Relaxed structures from a DFT study of an Al vacancy near the interface of SiO2 on the polar faces of Al0.25Ga0.75N

They can include metastable forms and reference structures, such as a clean host or a free molecule. Learned potentials proposed many of the starting structures, and made any amorphous part.

A periodic cell (Al39Ga118H12N150O146Si66, charge +2, net moment 1 μB), relaxed in HSE06:
531
Lattice="11.0371 11.4701 0 -11.9201 11.4701 0 0.8757 -0.6175 24.9292" pbc="T T T"
N 1.842 20.281 0.439
N -2.979 7.112 0.488
N 2.319 8.806 0.461
N -3.431 18.619 0.495
N -6.902 11.025 0.572
N 4.622 11.038 0.6
N -2.068 4.124 0.697
N 3.3 5.688 0.739
N 0.171 6.413 0.72
N -6.082 7.889 0.661
N 5.424 7.898 0.707
N -2.53 15.594 0.718
N 2.841 17.163 0.714
N -0.293 17.89 0.707
N -0.687 9.503 0.846
N -5.684 16.322 0.79
N 5.794 16.331 0.752
N -1.175 21.006 0.847
N -1.114 1.11 0.929
N 1.042 3.366 0.857
N 7.778 10.294 0.855
N -10.055 11.86 0.864
N 1.439 11.862 0.877
N 6.779 13.349 0.875
N -4.7 13.363 0.897
N 0.594 14.849 0.854
N -3.726 10.269 0.978
N -1.539 12.628 0.971
N -7.771 14.137 0.978
N 3.688 14.139 0.958
Ga -1.177 7.662 1.235
Ga -4.292 8.39 1.239
Ga -7.414 9.261 1.21
Ga 4.108 9.272 1.224
Ga -1.636 19.159 1.234
Ga -0.315 4.666 1.343
Ga -3.451 5.351 1.254
Ga 1.932 7.005 1.275
Ga 7.221 8.485 1.312
Al 1.083 10.034 1.278
Al -1.925 10.846 1.317
Ga -5.212 11.57 1.295
Ga -8.207 12.297 1.316
Ga 3.309 12.292 1.316
Ga -0.772 16.148 1.342
Ga -3.897 16.859 1.268
Ga 1.464 18.479 1.259
Al 0.598 21.511 1.276
Ga 2.794 3.943 1.435
Al 5.022 6.143 1.399
Al 9.482 10.832 1.434
Ga 6.352 11.528 1.353
Ga 8.568 13.831 1.408
Ga 2.346 15.423 1.421
Al 4.56 17.602 1.363
Al 0.583 1.631 1.455
Al 0.172 13.118 1.468
Ga -2.926 13.849 1.461
Ga 5.463 14.608 1.501
Ga -6.009 14.613 1.57
N -3.445 5.426 3.248
N -1.206 7.7 3.221
N -4.328 8.42 3.226
N -7.384 9.183 3.192
N 4.116 9.202 3.229
N 1.113 9.963 3.205
N 1.516 18.455 3.245
N -1.655 19.168 3.214
N 0.653 21.432 3.194
N 0.617 1.631 3.317
N -0.307 4.675 3.29
N 5.015 6.18 3.303
N 1.976 6.992 3.266
N 7.16 8.46 3.263
Ga -3.806 10.244 3.329
N -1.995 10.781 3.267
N 9.44 10.777 3.308
N -5.181 11.519 3.3
N 6.334 11.539 3.305
N -8.206 12.309 3.272
N 3.291 12.304 3.291
N 0.199 13.099 3.332
N -0.764 16.132 3.291
N -3.89 16.892 3.263
N 4.558 17.662 3.268
N 2.814 3.975 3.37
N -2.979 13.829 3.421
N 8.528 13.858 3.351
N 5.465 14.655 3.415
N 2.365 15.447 3.357
N -5.979 14.602 3.499
Al -6.083 7.964 3.83
Ga -0.676 9.474 3.828
Ga 1.032 3.414 3.945
Ga -2.081 4.183 3.916
Al 3.267 5.724 3.919
Ga 0.175 6.457 3.874
Ga -2.959 7.189 3.874
Al 5.431 7.96 3.873
Al 2.399 8.735 3.881
Ga 7.661 10.253 3.914
Ga 4.582 10.997 3.919
Ga -9.981 11.78 3.874
Ga 1.524 11.78 3.873
Ga -1.579 12.586 3.899
Ga 9.88 12.574 3.924
Ga 3.68 14.107 3.942
Ga 0.591 14.902 3.942
Ga -2.538 15.661 3.937
Al 5.872 16.423 3.91
Al 2.806 17.202 3.891
Ga -0.289 17.934 3.87
Ga -3.41 18.672 3.901
Al 1.927 20.204 3.875
Ga -1.143 20.952 3.856
Ga -6.955 10.979 3.968
Ga 6.767 13.321 3.966
Ga -7.808 14.089 3.961
Al -5.594 16.403 3.953
Ga -4.72 13.224 4.07
N 3.233 5.744 5.82
N -2.958 7.263 5.838
N -6.086 8.004 5.75
N 5.42 8 5.786
N 2.414 8.724 5.81
N -0.698 9.507 5.792
N -7.098 10.934 5.824
N -10.042 11.815 5.812
N 1.507 11.799 5.824
N -1.565 12.607 5.845
N -5.588 16.386 5.849
N 5.88 16.439 5.812
N 2.775 17.208 5.798
N -0.272 17.904 5.845
N 1.92 20.154 5.797
N -1.158 20.968 5.804
N 0.987 3.444 5.875
N -2.035 4.209 5.866
N 0.178 6.458 5.852
N 7.62 10.295 5.873
N 4.603 10.992 5.886
N 9.857 12.578 5.858
N 6.744 13.301 5.902
N -7.818 14.107 5.897
N 3.671 14.109 5.884
N 0.558 14.92 5.875
N -2.482 15.673 5.885
N -3.403 18.697 5.855
N -4.705 13.149 6.127
Al 1.934 6.97 6.426
Al -7.385 9.261 6.411
Ga 9.429 10.772 6.441
Ga -8.244 12.276 6.433
Al 1.462 18.435 6.415
Ga 0.609 21.494 6.427
Ga 0.593 1.62 6.464
Ga 2.77 3.948 6.458
Al -0.293 4.693 6.452
Ga -3.395 5.409 6.513
Ga 5.013 6.226 6.512
Ga -1.164 7.739 6.471
Ga 7.178 8.498 6.501
Al 4.16 9.239 6.455
Ga 1.116 10.018 6.46
Ga -1.729 10.892 6.541
Al 6.329 11.545 6.484
Ga 3.278 12.3 6.482
Ga 0.243 13.122 6.476
Ga -2.87 13.889 6.504
Ga 8.533 13.852 6.453
Ga -6.072 14.623 6.549
Ga 5.454 14.639 6.485
Ga 2.345 15.419 6.455
Al -0.734 16.171 6.459
Ga -3.846 16.929 6.538
Ga 4.521 17.662 6.493
Ga -1.622 19.208 6.458
Ga -4.427 8.173 6.592
N -4.634 11.861 6.754
N -5.006 11.761 8.126
N -0.298 4.678 8.334
N 1.931 6.969 8.324
N -7.281 9.239 8.331
N -0.715 16.154 8.34
N 1.501 18.438 8.318
N 0.644 1.588 8.408
N 2.804 3.932 8.392
N -1.194 7.787 8.406
N -4.341 8.514 8.439
N 4.182 9.236 8.367
N -10.407 10.098 8.399
N 1.074 10.098 8.419
N -1.999 10.786 8.378
N 9.441 10.771 8.377
N 6.322 11.582 8.379
N -8.251 12.383 8.404
N 3.239 12.359 8.432
N 0.227 13.055 8.414
N -2.888 13.9 8.4
N 8.534 13.864 8.37
N 5.43 14.708 8.436
N 2.381 15.397 8.387
N -1.637 19.246 8.405
N -3.442 5.464 8.457
N -6.409 6.262 8.48
N 5.059 6.258 8.502
N 7.137 8.487 8.464
N -6.063 14.736 8.476
N -3.879 16.925 8.485
Ga 0.131 6.462 8.942
Ga 2.395 8.759 8.928
Ga -3.795 10.332 8.922
Ga -6.912 11.077 8.854
Al -7.816 14.165 8.943
Al 3.684 14.151 8.941
Ga -0.309 17.953 8.944
Ga 1.944 20.245 8.896
Ga 1.029 3.393 9.035
Ga -2.057 4.166 9.017
Ga 3.276 5.691 9.04
Ga 7.665 10.288 9.001
Ga 4.57 11.045 9.032
Al -9.968 11.845 9.014
Ga -1.579 12.619 9.011
Ga 9.867 12.574 8.966
Ga 6.769 13.382 9.022
Ga -4.671 13.505 9.035
Ga 0.608 14.88 9.045
Ga -2.472 15.687 9.04
Ga 2.836 17.164 9.032
Ga -2.933 7.237 9.116
Ga -0.664 9.526 9.117
Al 1.534 11.844 9.062
Al 5.88 16.427 9.135
Ga -3.399 18.727 9.112
Ga -1.139 21.017 9.066
Al -6.08 8.024 9.157
Al 5.428 8.017 9.157
Al -5.6 16.457 9.161
N -3.784 10.323 10.83
N -7.833 14.211 10.775
N 3.653 14.207 10.772
N 1.933 20.176 10.832
N -2.045 4.117 10.921
N 0.155 6.502 10.86
N 2.361 8.695 10.858
N 7.702 10.301 10.915
N -6.908 11.046 10.88
N -1.608 12.599 10.89
N 9.859 12.594 10.864
N -2.471 15.598 10.94
N -0.271 17.974 10.865
N 0.99 3.317 10.979
N 3.203 5.731 11.019
N -2.94 7.259 11.033
N 4.536 11.031 11.017
N -9.925 11.863 10.965
N 1.562 11.868 11.005
N -4.652 13.41 10.954
N 6.816 13.395 10.968
N 0.56 14.792 10.982
N 2.773 17.21 11.007
N -3.377 18.727 11.048
N -6.126 8.096 11.118
N 5.346 8.088 11.143
N -0.645 9.596 11.088
N -5.599 16.417 11.112
N 5.878 16.416 11.089
N -1.086 21.061 11.065
Al 1.877 6.96 11.192
Al 1.448 18.444 11.178
Ga -8.116 12.463 11.406
Al 0.55 1.543 11.542
Ga -0.281 4.679 11.524
Ga -10.298 10.062 11.541
Ga 9.439 10.842 11.546
Ga -5.123 11.607 11.471
Ga 6.362 11.589 11.518
Ga 3.379 12.486 11.517
Al 8.587 13.845 11.544
Ga -0.706 16.163 11.536
Ga -4.258 8.568 11.638
Al -7.519 9.371 11.611
Ga 1.197 10.064 11.608
Ga -2.048 10.847 11.551
Al 0.128 13.024 11.566
Al -2.884 13.866 11.556
Ga -6.104 14.572 11.593
Ga 5.385 14.56 11.575
Ga 2.32 15.376 11.647
Ga 2.744 3.897 11.656
Ga -3.316 5.414 11.663
Ga -1.142 7.744 11.749
Ga 7.223 8.555 11.685
Al 3.949 9.342 11.656
Ga -3.752 16.899 11.679
Ga -1.58 19.224 11.742
Ga 4.972 6.231 11.812
Ga 4.537 17.698 11.8
O -6.809 13.487 13.026
O 4.623 13.463 13.025
O 0.239 0.932 13.149
O 2.655 9.748 13.109
O -8.724 9.767 13.081
H 2.801 3.791 13.178
O -0.092 5.178 13.249
O -4.998 11.376 13.229
O -0.196 12.437 13.175
O -2.602 13.623 13.241
O 8.894 13.616 13.229
H 2.372 15.27 13.169
H -0.946 7.868 13.266
O 6.501 11.417 13.285
O -0.521 16.633 13.267
H -1.368 19.337 13.26
O -2.773 5.276 13.369
O -3.912 8.941 13.391
O 7.526 8.933 13.448
O -3.207 16.741 13.383
O 4.975 6.069 13.632
O 4.544 17.527 13.618
O -2.396 11.065 13.663
O 9.083 11.052 13.713
Si -1.614 12.575 13.945
Si 9.868 12.557 13.94
Si -3.976 10.423 13.996
Si 7.498 10.423 14.036
Si -1.389 5.255 14.189
Si -1.823 16.719 14.2
O 3.263 7.711 14.634
Si -6.699 13.765 14.64
Si 4.759 13.751 14.641
O 2.833 19.172 14.605
Si -8.445 9.287 14.67
Si 2.988 9.289 14.693
O -5.526 14.903 14.781
O 5.937 14.888 14.766
O -7.056 10.033 14.943
O 4.372 10.066 14.907
Si 4.132 6.372 14.973
Si 3.693 17.834 14.955
O -8.172 14.201 15.145
O 3.286 14.193 15.137
O -1.301 4.011 15.207
O 2.998 5.236 15.238
O -1.39 6.564 15.175
O -1.749 15.472 15.215
O 2.555 16.701 15.222
O -1.813 18.025 15.187
O -0.832 1.467 15.468
O -4.528 10.502 15.518
O -6.293 12.491 15.533
O -1.294 12.93 15.481
O 6.912 10.485 15.552
O 5.164 12.494 15.553
O 1.167 3.236 15.678
O 0.716 14.7 15.681
Si 2.697 3.755 15.822
O -9.577 9.553 15.797
O 1.868 9.557 15.825
Si 2.245 15.225 15.816
O -3.726 5.592 15.884
Si -6.074 10.931 15.854
Si 5.367 10.925 15.851
O -4.163 17.072 15.895
Si -0.398 2.957 15.999
Si -0.848 14.423 16.011
Si 6.679 15.549 16.06
Si -4.794 15.562 16.077
O -6.443 6.581 16.323
O 5.036 6.592 16.339
Si -2.536 6.669 16.292
Si -2.967 18.144 16.295
O -2.845 8.264 16.539
O 8.652 8.271 16.52
O -0.981 21.12 16.642
O -0.571 9.658 16.67
O -3.78 14.497 16.744
O 7.699 14.491 16.727
O 5.482 15.745 17.135
O -5.994 15.756 17.15
Si 0.958 9.393 17.175
Si 0.547 20.862 17.15
Si 9.492 9.393 17.348
O 4.888 10.574 17.343
O 2.969 3.8 17.391
Si -2.016 9.39 17.375
O -6.516 10.598 17.359
O 2.529 15.272 17.382
O -0.855 3.056 17.561
O 8.633 10.745 17.621
O -1.295 14.525 17.573
Si 5.582 5.777 17.67
O -2.017 6.173 17.741
O -2.887 10.732 17.658
Si 5.141 17.238 17.655
O -2.46 17.652 17.75
O 1.073 7.932 17.912
O 0.657 19.406 17.904
Si -2.409 2.967 18.064
Si -2.849 14.445 18.079
O -10.027 10.534 18.226
O 1.425 10.528 18.254
O -4.564 6.277 18.481
O 6.912 6.285 18.497
O 4.378 5.646 18.729
Si 2.689 16.081 18.746
O 3.943 17.11 18.72
Si 3.126 4.614 18.754
O -2.029 20.383 18.846
Si -3.058 5.774 18.916
O -1.603 8.919 18.875
Si -6.525 11.02 18.918
Si 4.944 11.004 18.899
Si 8.044 11.506 18.948
O -3.041 13.066 18.873
O 8.432 13.06 18.859
Si -3.499 17.253 18.927
O 1.82 5.54 18.995
Si -3.444 11.519 18.985
O 1.386 17.008 18.985
O -2.898 4.164 19.06
O -7.419 12.362 19.116
O 4.061 12.351 19.118
O -3.338 15.641 19.071
O -5.009 11.404 19.235
O 6.473 11.379 19.159
Si 1.378 7.068 19.276
Si 0.942 18.536 19.271
Si -10.221 11.095 19.748
O 3.401 3.431 19.808
O -7.022 9.726 19.784
O 4.465 9.718 19.785
Si 1.259 11.091 19.778
O 2.963 14.894 19.796
O 2.113 1.173 19.957
O 2.602 7.817 20.013
O 1.672 12.64 19.97
O 2.165 19.279 20.02
Si -8.327 13.323 20.073
Si 3.155 13.318 20.07
Si -1.519 9.848 20.206
Si 9.966 9.84 20.179
O -0.262 10.847 20.232
O 11.209 10.859 20.179
O -2.583 6.5 20.277
O 0.089 6.92 20.271
O -2.792 10.817 20.294
O 8.679 10.794 20.259
O -3.021 17.969 20.288
O -0.347 18.367 20.263
Si -8.205 9.104 20.709
Si 3.285 9.1 20.712
O -9.321 10.267 20.802
O 2.176 10.269 20.822
Si -1.308 7.137 21.043
Si -1.737 18.597 21.049
O -1.881 20.188 21.321
O -1.47 8.725 21.354
O -7.575 13.357 21.502
O 3.908 13.358 21.497
O -6.119 11.217 22.093
O 5.345 11.203 22.104
O 3.654 8.64 22.236
O -7.839 8.665 22.243
O -1.388 6.458 22.548
Si -6.682 12.624 22.602
Si 4.802 12.62 22.593
O -1.822 17.918 22.558
O -5.31 8.603 23.139
O 5.367 4.187 23.247
O 6.143 8.615 23.197
O 4.916 15.654 23.237
O 1.118 18.754 23.24
O -0.001 4.279 23.301
O 1.581 7.287 23.268
O -0.45 15.715 23.322
O 2.306 16.14 23.349
O -1.283 1.912 23.386
O -2.687 4.126 23.422
O 2.769 4.668 23.368
O -4.09 6.227 23.379
O -5.494 13.391 23.403
O -1.748 13.36 23.406
O 5.995 13.398 23.378
O -3.146 15.556 23.424
O -4.523 17.701 23.414
O 1.539 0.862 23.512
Ga -5.504 10.33 23.512
Ga 6.024 10.356 23.53
O 1.093 12.292 23.511
O 4.217 18.061 23.525
Si 2.247 19.833 23.541
O 4.672 6.596 23.566
Si 2.735 8.346 23.554
O 8.729 8.305 23.582
O 10.335 10.327 23.645
O 7.765 10.886 23.592
Ga 1.215 5.547 23.686
Si -2.526 6.672 23.669
O -2.748 8.279 23.673
O -9.486 9.841 23.68
O 2.035 9.827 23.702
O -3.75 10.85 23.698
O -7.8 12.102 23.735
O 3.677 12.119 23.735
Ga 6.58 15.167 23.723
Ga 0.746 17.018 23.676
Si -2.965 18.19 23.677
Si -1.261 3.45 23.808
Si -5.345 7.2 23.81
Si -1.724 14.907 23.826
Ga -4.905 15.161 23.755
Si 3.754 16.524 23.839
Ga -0.208 0.575 23.873
Si 4.215 5.056 23.866
Si 6.152 7.209 23.858
O -1.164 10.323 23.87
Ga -0.644 12.072 23.915
Si 8.864 9.829 24.013
Si -9.213 11.394 24.034
Si 2.283 11.385 24.043
Si -2.652 9.798 24.105
H 1.948 2.734 24.762
H 0.176 8.942 24.753
H 7.618 12.698 24.781
H -3.859 12.758 24.802
H 1.497 14.22 24.76
H -0.356 20.49 24.757
H -6.763 13.566 24.897
H 4.661 13.556 24.874
